DFT results

## Zr3TiTa2Ge4 (Amm2)
optB88-vdW results
D(E) averaged from about 0.4 eV below to about 0.4 eV above E_F: 0.533 states/eV per atom
excess enthalpy over a mechanical mixture of P4/mbm Ti2TaGe2 and P4/mbm Zr2TaGe2: 13.79 meV per atom

## tetragonal CuNi14Cr (#123), neutral nitrogen interstitial (N_{i}), 32-atom cell
r2SCAN meta-GGA results
D(E) averaged from about 0.4 eV below to about 0.4 eV above E_F: 1.121 states/eV per atom
spin polarization around the Fermi energy: -48.97 %
net spin magnetisation per cell: 22.1 μB
maximum spin magnetic moment on a single atom: 2.632 μB

## tetragonal PdRh4Sr2Sb3 (#115)
HSE06 hybrid DFT results
D(E) averaged from about 0.4 eV below to about 0.4 eV above E_F: 0.565 states/eV per atom

## Sr2Au (Pnnm), neutral Au vacancy, 24-atom cell
HSE06 hybrid DFT results
D(E) averaged from about 0.4 eV below to about 0.4 eV above E_F: 0.605 states/eV per atom

## tetragonal Zn2PdY3 (#123)
MS-PBEl results
D(E) averaged from about 0.4 eV below to about 0.4 eV above E_F: 0.658 states/eV per atom

## orthorhombic Zn3Ca5 (#69)
HSEsol+SOC results
D(E) averaged from about 0.4 eV below to about 0.4 eV above E_F: 0.672 states/eV per atom

## monoclinic TaTi2Sc3N6 (#12)
DFT (PBEsol) results
D(E) averaged from about 0.4 eV below to about 0.4 eV above E_F: 0.319 states/eV per atom

## tetragonal MnW2Ti (#129), molybdenum substituting for manganese (Mo_{Mn}), 25% Mo
rSCAN results
D(E) averaged from about 0.4 eV below to about 0.4 eV above E_F: 0.633 states/eV per atom

## Sc3SiC (Pm-3m), Pb substituting for Si, 1 in 8
mBEEF results
D(E) averaged from about 0.4 eV below to about 0.4 eV above E_F: 0.426 states/eV per atom

## ZrPtSi (P63mc)
r2SCAN+rVV10 results
D(E) averaged from about 0.4 eV below to about 0.4 eV above E_F: 0.241 states/eV per atom

## monoclinic In2Cu9Mg (#12)
HSE06 hybrid DFT results
D(E) averaged from about 0.4 eV below to about 0.4 eV above E_F: 0.297 states/eV per atom

## Ru2GeSi (Fm-3m), Co substituting for Ru, 1 in 16
r2SCAN meta-GGA results
D(E) averaged from about 0.4 eV below to about 0.4 eV above E_F: 0.266 states/eV per atom

## orthorhombic Sc4S3 (#65), neutral missing scandium atom (V_{Sc}) (4-fold site), 28-atom cell
r2SCAN+D3(BJ) results
D(E) averaged from about 0.4 eV below to about 0.4 eV above E_F: 0.514 states/eV per atom

## α-MoB2, potassium substituting for molybdenum (K_{Mo}), 1 in 8
DFT (PBEsol) results
D(E) averaged from about 0.4 eV below to about 0.4 eV above E_F: 0.428 states/eV per atom

## orthorhombic MgPt7Ge2Bi2 (#69)
r2SCAN meta-GGA results
D(E) averaged from about 0.4 eV below to about 0.4 eV above E_F: 0.494 states/eV per atom

## tetragonal InAgPt6 (#123)
r2SCAN+SOC results
D(E) averaged from about 0.4 eV below to about 0.4 eV above E_F: 0.782 states/eV per atom

## hexagonal Pd4V3 (#191), neutral missing vanadium atom (Va_{V}), 28-atom cell
DFT (PBEsol) results
D(E) averaged from about 0.4 eV below to about 0.4 eV above E_F: 0.939 states/eV per atom

## trigonal CuAu (#164), cobalt substituting for copper (Co_{Cu}), 1 in 18
DFT-LDA results
D(E) averaged from about 0.4 eV below to about 0.4 eV above E_F: 0.396 states/eV per atom
spin polarization around the Fermi energy: -22.31 %
maximum spin magnetic moment on a single atom: 1.430 μB

## triclinic GeBiTe3 (#2), neutral fluorine interstitial (F_{i}), 30-atom cell
HSE06 hybrid DFT results
D(E) averaged from about 0.4 eV below to about 0.4 eV above E_F: 0.353 states/eV per atom

## γ-CuBe, iron substituting for beryllium (Fe_{Be}), 1 in 16
DFT-LDA results
D(E) averaged from about 0.4 eV below to about 0.4 eV above E_F: 0.303 states/eV per atom
net spin magnetisation per cell: 0.053 μB
maximum spin magnetic moment on a single atom: 0.073 μB
spin polarization around the Fermi energy: -20.51 %

## Co2AlSi2 (P-3m1)
HSE12 results
D(E) averaged from about 0.4 eV below to about 0.4 eV above E_F: 0.221 states/eV per atom

## tetragonal CrTa2B2 (#127), gallium substituting for boron (Ga_{B}), 1 in 12
HSE06 hybrid DFT results
D(E) averaged from about 0.4 eV below to about 0.4 eV above E_F: 0.192 states/eV per atom

## orthorhombic Zr3SiO (#63)
r2SCAN meta-GGA results
D(E) averaged from about 0.4 eV below to about 0.4 eV above E_F: 0.383 states/eV per atom

## Hf5Ru6Sn (Immm)
BEEF-vdW results
D(E) averaged from about 0.4 eV below to about 0.4 eV above E_F: 0.216 states/eV per atom

## rhombohedral Ti3Nb2C5 (#166)
SOGGA11 results
D(E) averaged from about 0.4 eV below to about 0.4 eV above E_F: 0.296 states/eV per atom

## orthorhombic In5La3 (#63)
AM05 results
D(E) averaged from about 0.4 eV below to about 0.4 eV above E_F: 0.787 states/eV per atom

## tetragonal NbYAsO (#129), neutral yttrium on the niobium site (Y_{Nb}), 32-atom cell
r2SCAN meta-GGA results
D(E) averaged from about 0.4 eV below to about 0.4 eV above E_F: 0.397 states/eV per atom

## cubic RhRuNbSc (#216), neutral scandium on the ruthenium site (Sc_{Ru}), 32-atom cell
r2SCAN+SOC results
D(E) averaged from about 0.4 eV below to about 0.4 eV above E_F: 0.825 states/eV per atom

## rhombohedral Al6AuLa2Ge4 (#166)
DFT (PBEsol) results
D(E) averaged from about 0.4 eV below to about 0.4 eV above E_F: 0.303 states/eV per atom

## orthorhombic Hg2Al10NbTaTi2 (#25), far pair
r2SCAN+rVV10 results
D(E) averaged from about 0.4 eV below to about 0.4 eV above E_F: 0.461 states/eV per atom

## Ba2Pd6AlAs (R-3m)
vdW-DF2 results
D(E) averaged from about 0.4 eV below to about 0.4 eV above E_F: 0.380 states/eV per atom

## trigonal W3Nb2Si3C8 (#156), gallium substituting for silicon (Ga_{Si}) (site 1 of 3), 8.33% Ga
HSE06 hybrid DFT results
remark: doubtful: the cell isn't fully relaxed
D(E) averaged from about 0.4 eV below to about 0.4 eV above E_F: 0.307 states/eV per atom